Computed values

α-cristobalite SiO2 cut along the (101) plane and hydroxylated to 4.9 Q³ Si–OH groups per nm², etch step (*O)2SiF2 + HCl(g) + NH3(g) → (*O)SiClF2 + *OH + NH3(g) (HCl breaking the Si-O back bond, with NH3 as the proton's relay; once the site has reacted with 1 HF), 1.63 nm² cell / HSE06-D3(BJ)//r2SCAN+rVV10 (remark: r2SCAN+rVV10 missed its lab check on barriers; a higher saddle may lie on the way; a proton is already shared or passed in the adsorbed state; the saddle covers only a later part of the step) / barrier height ΔE‡ above the adsorbed pre-reaction complex: 1.45 eV
a-In–Ga–Zn–O with cation ratio In:Ga:Zn = 1:4:1, O atom (bonded to 3 Ga; 3.88 Å from the defect) at an O vacancy holding two H (charge +2; as one H on metal and a hydroxyl; the missing O was bonded to 2 Ga and 1 Zn; nearest metals Ga at 1.8 Å, Ga at 1.9 Å, Zn at 2.6 Å, Ga at 2.9 Å and Ga at 3.7 Å) / r2SCAN (remark: such values missed their lab check; a learned potential made the glass) / ¹⁷O quadrupole coupling C_Q (eQV_zz/h): 6.05 MHz / electric-field-gradient (EFG) asymmetry η: 0.21